formula & functional & remark & bond dissociation energy D_0 [eV] \\
\hline
gas-phase PCl$_{2}$(NiPr$_{2}$) fragmenting into PCl(NiPr$_{2}$) and atomic chlorine & ωB97M-V//ωB97X-D3(BJ) & not checked against measurements & 3.58 \\